r²SCAN run on Sc₃PdAu₂In₃ (P6̄2m) finished: average atomic basin volume of scandium from Bader analysis = 11.8 Å³, average atomic basin volume of palladium from Bader analysis = 21.7 Å³, average atomic basin volume of gold from Bader analysis = 28.3 Å³, average atomic basin volume of indium from Bader analysis = 21.8 Å³
r²SCAN run on HfCrCo (Imma) finished: average atomic basin volume of hafnium from Bader analysis = 14.3 Å³, average atomic basin volume of chromium from Bader analysis = 13.4 Å³, average atomic basin volume of cobalt from Bader analysis = 15.6 Å³
r²SCAN run on Pd₄PtAu₅ (P1̄) finished: average atomic basin volume of palladium from Bader analysis = 15.0 Å³, average atomic basin volume of platinum from Bader analysis = 17.1 Å³, average atomic basin volume of gold from Bader analysis = 17.0 Å³
r²SCAN run on La₂NiPt₃Ga₄ (P4̄m2) finished: average atomic basin volume of lanthanum from Bader analysis = 21.2 Å³, average atomic basin volume of nickel from Bader analysis = 15.9 Å³, average atomic basin volume of platinum from Bader analysis = 24.8 Å³, average atomic basin volume of gallium from Bader analysis = 14.6 Å³
r²SCAN run on La₃NiZn₂ (Pnma) finished: average atomic basin volume of lanthanum from Bader analysis = 26.1 Å³, average atomic basin volume of nickel from Bader analysis = 20.7 Å³, average atomic basin volume of zinc from Bader analysis = 26.5 Å³
r²SCAN+U run on Sr3FeRhO7 (I4mm) finished: average atomic basin volume of strontium from Bader analysis = 16.0 Å³, average atomic basin volume of iron from Bader analysis = 6.9 Å³, average atomic basin volume of rhodium from Bader analysis = 10.0 Å³, average atomic basin volume of oxygen from Bader analysis = 12.7 Å³
r²SCAN+rVV10 run on CsRbHfCl₆ (P3̄1c) finished: average atomic basin volume of cesium from Bader analysis = 38.5 Å³, average atomic basin volume of rubidium from Bader analysis = 29.2 Å³, average atomic basin volume of hafnium from Bader analysis = 11.4 Å³, average atomic basin volume of chlorine from Bader analysis = 34.8 Å³
r²SCAN+rVV10 run on C₁₆H₁₈N₂O₃S (P1̄) finished: average atomic basin volume of carbon from Bader analysis = 9.3 Å³, average atomic basin volume of hydrogen from Bader analysis = 6.5 Å³, average atomic basin volume of oxygen from Bader analysis = 15.9 Å³, average atomic basin volume of nitrogen from Bader analysis = 11.8 Å³, average atomic basin volume of sulfur from Bader analysis = 25.6 Å³
r²SCAN run on La₂RuZn (Amm2) finished: average atomic basin volume of lanthanum from Bader analysis = 25.9 Å³, average atomic basin volume of ruthenium from Bader analysis = 28.8 Å³, average atomic basin volume of zinc from Bader analysis = 22.8 Å³
r²SCAN run on La₂PrNdO₄Se₃ (Amm2) finished: average atomic basin volume of lanthanum from Bader analysis = 19.6 Å³, average atomic basin volume of praseodymium from Bader analysis = 19.6 Å³, average atomic basin volume of neodymium from Bader analysis = 17.5 Å³, average atomic basin volume of oxygen from Bader analysis = 14.5 Å³, average atomic basin volume of selenium from Bader analysis = 31.4 Å³
r²SCAN+rVV10 run on BaCaInN (Cmcm) finished: average atomic basin volume of barium from Bader analysis = 29.7 Å³, average atomic basin volume of calcium from Bader analysis = 15.0 Å³, average atomic basin volume of indium from Bader analysis = 39.7 Å³, average atomic basin volume of nitrogen from Bader analysis = 21.4 Å³
r²SCAN+rVV10 run on Ac₂ONI (I4̄m2) finished: average atomic basin volume of actinium from Bader analysis = 25.6 Å³, average atomic basin volume of oxygen from Bader analysis = 14.9 Å³, average atomic basin volume of nitrogen from Bader analysis = 17.9 Å³, average atomic basin volume of iodine from Bader analysis = 47.7 Å³